Computed values

* clean Al(111) surface, surface Al atom (bonded to 7 Al, and to O of the adsorbate; 0.3 Å above the adsorbate-free surface's top heavy atom) beside intact adsorbed MoO2Cl2, at a coverage of 0.91/nm²: r²SCAN+rVV10 (remark: partly dissociated, with a bond stretched by over 18%; at best metastable, as a reacted form is lower) length of the shortest aluminum–aluminum bond 2.75 Å, longest Al–Al bond length 3.01 Å, interatomic distance of the Al-O bond (substrate to adsorbate) 1.79 Å